Q: What does r2SCAN meta-GGA give for an isolated 0.72 nm thick (0001) slab of tantalum nitride (TaN) (P-6m2, hexagonal) (5-atomic-layer slab, Ta termination on both surfaces, 300 K, current ∥ [1-100]) (remark: not checked against measurements; magnetic here, unlike the bulk, perhaps spuriously; functionals differ widely on its moments; another spin state competes)?
A: The ballistic conductance per unit width for a Fermi level shift of -0.2 eV is 8.98 G₀/nm, the ballistic conductance per unit width for a Fermi level shift of -0.1 eV is 7.20 G₀/nm, the ballistic conductance per unit width for a Fermi level shift of +0.1 eV is 5.32 G₀/nm and the ballistic conductance per unit width for a Fermi level shift of +0.2 eV is 4.80 G₀/nm.

Task: estimate the PBEsol on rescaled r2SCAN geometries result for an isolated 0.62 nm thick (111) slab of nickel disilicide (NiSi2) (Fm-3m, cubic) (6-atomic-layer slab, both surfaces Si-terminated, unrelaxed spacing of 0.78 Å to the subsurface Ni layer, ordered Cl adlayer (8 atoms/nm²) on the top surface, T = 300 K, transport along [1-21]) (remark: not checked against measurements).
Answer: ballistic-limit G/W 5.56 G₀/nm, area-normalized ballistic conductance 0.693 ×10¹⁵ S/m², area-normalized ballistic conductance relative to bulk 1.14 and relative conductivity σ/σ_bulk (constant-τ approximation, same τ for both) 1.08

Q: What does PBEsol + non-self-consistent spin-orbit coupling give for an isolated 1.18 nm thick (100) slab of platinum (Pt) (Fm-3m, cubic) (6-atomic-layer film with current flowing along [011] at 300 K) (remark: not checked against measurements)?
A: The ballistic conductance per unit width for a Fermi level shift of -0.2 eV is 21.7 G₀/nm, the ballistic conductance per unit width for a Fermi level shift of -0.1 eV is 21.4 G₀/nm, the ballistic conductance per unit width for a Fermi level shift of +0.1 eV is 18.9 G₀/nm and the ballistic conductance per unit width for a Fermi level shift of +0.2 eV is 18.2 G₀/nm.

Task: estimate the PBEsol + non-self-consistent spin-orbit coupling on rescaled r2SCAN geometries result for an isolated 0.85 nm thick (110) slab of AlIr (Pm-3m, cubic) (4-atomic-layer film with current flowing along [1-10] at 300 K) (remark: not checked against measurements).
Answer: ballistic-limit G/W 4.79 G₀/nm, area-normalized ballistic conductance 0.439 ×10¹⁵ S/m², area-normalized ballistic conductance relative to bulk 1.43 and relative conductivity σ/σ_bulk (constant-τ approximation, same τ for both) 1.13

Task: estimate the PBEsol on rescaled r2SCAN geometries result for an isolated 0.78 nm thick (001) slab of molybdenum disilicide (MoSi2) (I4/mmm, tetragonal) (6-atomic-layer slab, both surfaces Si-terminated, unrelaxed spacing of 1.29 Å to the subsurface Mo layer, ordered Cl adlayer (9.7 atoms/nm²) on the top surface, T = 300 K, transport along [110]) (remark: not checked against measurements; the adsorbed atoms are so close that they probably repel and overlap).
Answer: ballistic conductance per unit width for a Fermi level shift of -0.2 eV 4.91 G₀/nm, ballistic conductance per unit width for a Fermi level shift of -0.1 eV 4.85 G₀/nm, ballistic conductance per unit width for a Fermi level shift of +0.1 eV 7.48 G₀/nm and ballistic conductance per unit width for a Fermi level shift of +0.2 eV 5.32 G₀/nm

Q: What does PBEsol + non-self-consistent spin-orbit coupling on rescaled r2SCAN geometries give for an isolated 3.1 nm thick (111) slab of gold (Au) (Fm-3m, cubic) (13-atomic-layer film with current flowing along [1-21] at 300 K) (remark: not checked against measurements)?
A: The ballistic-limit G/W is 33.7 G₀/nm, the area-normalized ballistic conductance is 0.852 ×10¹⁵ S/m², the area-normalized ballistic conductance relative to bulk is 0.965 and the relative conductivity σ/σ_bulk (constant-τ approximation, same τ for both) is 0.944.

Task: estimate the PBEsol on rescaled r2SCAN geometries result for an isolated 0.62 nm thick (111) slab of copper (Cu) (Fm-3m, cubic) (3-atomic-layer slab, ordered Cl adsorption on the top side at a coverage of 9 × 10¹⁴ atoms/cm², conduction along [1-21] at 300 K) (remark: not checked against measurements; the adsorbed atoms are so close that they probably repel and overlap).
Answer: ballistic-limit G/W 8.71 G₀/nm, area-normalized ballistic conductance 1.09 ×10¹⁵ S/m², area-normalized ballistic conductance relative to bulk 0.962, relative conductivity σ/σ_bulk (constant-τ approximation, same τ for both) 0.808 and ballistic conductance normalized to the clean-film value in the same crystallographic direction 0.908

Task: estimate the r2SCAN meta-GGA result for an isolated 0.24 nm thick (111) slab of silver (Ag) (Fm-3m, cubic) (conduction along [10-1] at 300 K, thickness of 1 atomic plane) (remark: not checked against measurements).
Answer: ballistic conductance per unit width for a Fermi level shift of -0.2 eV 2.95 G₀/nm, ballistic conductance per unit width for a Fermi level shift of -0.1 eV 2.99 G₀/nm, ballistic conductance per unit width for a Fermi level shift of +0.1 eV 3.06 G₀/nm and ballistic conductance per unit width for a Fermi level shift of +0.2 eV 3.10 G₀/nm

Task: estimate the r2SCAN meta-GGA result for an isolated 0.74 nm thick (111) slab of nickel monoaluminide (NiAl) (Pm-3m, cubic) (9-atomic-layer slab, Al termination on both surfaces, 300 K, current ∥ [10-1]) (remark: not checked against measurements).
Answer: ballistic conductance per unit width for a Fermi level shift of -0.2 eV 9.02 G₀/nm, ballistic conductance per unit width for a Fermi level shift of -0.1 eV 8.47 G₀/nm, ballistic conductance per unit width for a Fermi level shift of +0.1 eV 8.37 G₀/nm and ballistic conductance per unit width for a Fermi level shift of +0.2 eV 8.95 G₀/nm

Q: What does r2SCAN meta-GGA give for an isolated 0.78 nm thick (111) slab of ruthenium aluminide (RuAl) (Pm-3m, cubic) (9-atomic-layer slab, Al termination on both surfaces, ordered F overlayer adsorbed on the upper one at a coverage of 6.5 atoms/nm², 300 K, current ∥ [1-21]) (remark: not checked against measurements)?
A: The ballistic conductance per unit width for a Fermi level shift of -0.2 eV is 6.34 G₀/nm, the ballistic conductance per unit width for a Fermi level shift of -0.1 eV is 5.52 G₀/nm, the ballistic conductance per unit width for a Fermi level shift of +0.1 eV is 6.08 G₀/nm and the ballistic conductance per unit width for a Fermi level shift of +0.2 eV is 5.95 G₀/nm.

Task: estimate the PBEsol + non-self-consistent spin-orbit coupling on rescaled r2SCAN geometries result for a free-standing 3.08 nm thick (10-10) film of MoP (P-6m2) (22 atomic layers, unlike faces with the top one P-terminated, 300 K, current along [1-210]) (remark: not checked against measurements).
Answer: ballistic conductance per unit width for a Fermi level shift of -0.2 eV 23.9 G₀/nm, ballistic conductance per unit width for a Fermi level shift of -0.1 eV 22.0 G₀/nm, ballistic conductance per unit width for a Fermi level shift of +0.1 eV 21.9 G₀/nm and ballistic conductance per unit width for a Fermi level shift of +0.2 eV 21.9 G₀/nm

Q: What does RPBE on rescaled r2SCAN geometries give for an isolated 1.17 nm thick (110) slab of tantalum (Ta) (Im-3m, cubic) (5-atomic-layer slab, ordered N adsorption on the top side at a coverage of 6.5 × 10¹⁴ atoms/cm², conduction along [001] at 300 K) (remark: not checked against measurements)?
A: The ballistic conductance per unit width for a Fermi level shift of -0.2 eV is 21.6 G₀/nm, the ballistic conductance per unit width for a Fermi level shift of -0.1 eV is 21.4 G₀/nm, the ballistic conductance per unit width for a Fermi level shift of +0.1 eV is 19.0 G₀/nm and the ballistic conductance per unit width for a Fermi level shift of +0.2 eV is 18.4 G₀/nm.

Task: estimate the r2SCAN meta-GGA result for an isolated 1.24 nm thick (100) slab of cobalt disilicide (CoSi2) (Fm-3m, cubic) (9-atomic-layer slab, Si termination on both surfaces, 300 K, current ∥ [001]) (remark: not checked against measurements).
Answer: ballistic conductance per unit width for a Fermi level shift of -0.2 eV 15.3 G₀/nm, ballistic conductance per unit width for a Fermi level shift of -0.1 eV 15.4 G₀/nm, ballistic conductance per unit width for a Fermi level shift of +0.1 eV 13.4 G₀/nm and ballistic conductance per unit width for a Fermi level shift of +0.2 eV 13.0 G₀/nm

Q: What does r2SCAN meta-GGA give for an isolated 1.15 nm thick (111) slab of aluminum (Al) (Fm-3m, cubic) (5-atomic-layer slab, ordered Cl adsorption on the top side at a coverage of 7.3 × 10¹⁴ atoms/cm², conduction along [1-21] at 300 K) (remark: not checked against measurements; the adsorbed atoms are so close that they probably repel and overlap)?
A: The ballistic conductance per unit width for a Fermi level shift of -0.2 eV is 13.2 G₀/nm, the ballistic conductance per unit width for a Fermi level shift of -0.1 eV is 12.6 G₀/nm, the ballistic conductance per unit width for a Fermi level shift of +0.1 eV is 14.1 G₀/nm and the ballistic conductance per unit width for a Fermi level shift of +0.2 eV is 14.2 G₀/nm.

Q: What does PBEsol + non-self-consistent spin-orbit coupling on rescaled r2SCAN geometries give for an isolated 1.77 nm thick (111) slab of ruthenium monosilicide (RuSi) (Pm-3m, cubic) (21-atomic-layer slab, Si termination on both surfaces, 300 K, current ∥ [10-1]) (remark: not checked against measurements)?
A: The ballistic-limit G/W is 9.22 G₀/nm, the area-normalized ballistic conductance is 0.405 ×10¹⁵ S/m², the area-normalized ballistic conductance relative to bulk is 0.940 and the relative conductivity σ/σ_bulk (constant-τ approximation, same τ for both) is 0.692.

Task: estimate the PBEsol + non-self-consistent spin-orbit coupling on rescaled r2SCAN geometries result for an isolated 0.69 nm thick (100) slab of niobium arsenide (NbAs) (I4_1md, tetragonal) (4-atomic-layer slab, ordered H adsorption on the top side at a coverage of 2.4 × 10¹⁴ atoms/cm², conduction along [010] at 300 K) (remark: not checked against measurements; a slightly lower magnetic state may exist).
Answer: ballistic-limit G/W 3.28 G₀/nm, area-normalized ballistic conductance 0.370 ×10¹⁵ S/m², area-normalized ballistic conductance relative to bulk 7.97 and relative conductivity σ/σ_bulk (constant-τ approximation, same τ for both) 4.08

Task: estimate the PBEsol on rescaled r2SCAN geometries result for a free-standing 3.96 nm thick (110) film of CuAl2 (I4/mcm) (37 atomic layers, both faces Al-terminated and cut 1.35 Å above the next Al layer, 300 K, current along [001]) (remark: not checked against measurements).
Answer: ballistic-limit G/W 44.2 G₀/nm, area-normalized ballistic conductance 0.864 ×10¹⁵ S/m², area-normalized ballistic conductance relative to bulk 0.756 and relative conductivity σ/σ_bulk (constant-τ approximation, same τ for both) 0.637

Q: What does RPBE on rescaled PBEsol geometries give for an isolated 1.27 nm thick (100) slab of cobalt aluminide (CoAl) (Pm-3m, cubic) (9-atomic-layer slab, Al termination on both surfaces, 300 K, current ∥ [010]) (remark: not checked against measurements)?
A: The ballistic-limit G/W is 9.77 G₀/nm, the area-normalized ballistic conductance is 0.586 ×10¹⁵ S/m², the area-normalized ballistic conductance relative to bulk is 1.25, the relative conductivity σ/σ_bulk (constant-τ approximation, same τ for both) is 1.35 and the ratio of majority-spin to total ballistic conductance is 77 %.

Task: estimate the PBEsol + non-self-consistent spin-orbit coupling on rescaled r2SCAN geometries result for an isolated 0.56 nm thick (10-10) slab of palladium silicide (Pd2Si) (P-62m, hexagonal) (7-atomic-layer slab, both surfaces Pd-terminated, unrelaxed spacing of 0.34 Å to the subsurface Si layer, T = 300 K, transport along [0001]) (remark: not checked against measurements).
Answer: ballistic-limit G/W 3.00 G₀/nm, area-normalized ballistic conductance 0.417 ×10¹⁵ S/m², area-normalized ballistic conductance relative to bulk 0.879 and relative conductivity σ/σ_bulk (constant-τ approximation, same τ for both) 0.526

Q: What does PBEsol + non-self-consistent spin-orbit coupling on rescaled r2SCAN geometries give for an isolated 0.63 nm thick (100) slab of tungsten (W) (Im-3m, cubic) (4-atomic-layer film with current flowing along [011] at 300 K) (remark: not checked against measurements; functionals differ widely on its moments)?
A: The ballistic conductance per unit width for a Fermi level shift of -0.2 eV is 5.01 G₀/nm, the ballistic conductance per unit width for a Fermi level shift of -0.1 eV is 5.37 G₀/nm, the ballistic conductance per unit width for a Fermi level shift of +0.1 eV is 6.40 G₀/nm and the ballistic conductance per unit width for a Fermi level shift of +0.2 eV is 6.21 G₀/nm.

Q: What does PBEsol on rescaled r2SCAN geometries give for a free-standing 0.63 nm thick (110) film of RhAl (Pm-3m) (3 atomic layers, with 8 Cl atoms/nm² adsorbed in an ordered layer on the top face, 300 K, current along [001]) (remark: not checked against measurements; the adsorbed atoms are so close that they probably repel and overlap)?
A: The ballistic-limit G/W is 5.88 G₀/nm, the area-normalized ballistic conductance is 0.723 ×10¹⁵ S/m², the area-normalized ballistic conductance relative to bulk is 1.50, the relative conductivity σ/σ_bulk (constant-τ approximation, same τ for both) is 1.13 and the ballistic conductance normalized to the clean-film value in the same crystallographic direction is 0.857.

Q: What does PBEsol + non-self-consistent spin-orbit coupling on rescaled r2SCAN geometries give for an isolated 0.67 nm thick (110) slab of molybdenum (Mo) (Im-3m, cubic) (3-atomic-layer film with current flowing along [1-1-1] at 300 K) (remark: not checked against measurements)?
A: The ballistic conductance per unit width for a Fermi level shift of -0.2 eV is 14.9 G₀/nm, the ballistic conductance per unit width for a Fermi level shift of -0.1 eV is 14.3 G₀/nm, the ballistic conductance per unit width for a Fermi level shift of +0.1 eV is 14.1 G₀/nm and the ballistic conductance per unit width for a Fermi level shift of +0.2 eV is 14.6 G₀/nm.

Q: What does DFT (PBEsol) give for an isolated 0.52 nm thick (100) slab of cobalt (Co) (Fm-3m, cubic) (3-atomic-layer film with current flowing along [001] at 300 K) (remark: not checked against measurements)?
A: The ballistic conductance per unit width for a Fermi level shift of -0.2 eV is 11.0 G₀/nm, the ballistic conductance per unit width for a Fermi level shift of -0.1 eV is 11.7 G₀/nm, the ballistic conductance per unit width for a Fermi level shift of +0.1 eV is 13.2 G₀/nm and the ballistic conductance per unit width for a Fermi level shift of +0.2 eV is 13.4 G₀/nm.

Q: What does r2SCAN meta-GGA give for an isolated 1.09 nm thick (110) slab of iridium (Ir) (Fm-3m, cubic) (8-atomic-layer slab, ordered O adsorption on the top side at a coverage of 9.5 × 10¹⁴ atoms/cm², conduction along [001] at 300 K) (remark: not checked against measurements)?
A: The ballistic-limit G/W is 14.9 G₀/nm, the area-normalized ballistic conductance is 1.06 ×10¹⁵ S/m², the area-normalized ballistic conductance relative to bulk is 0.524 and the relative conductivity σ/σ_bulk (constant-τ approximation, same τ for both) is 0.234.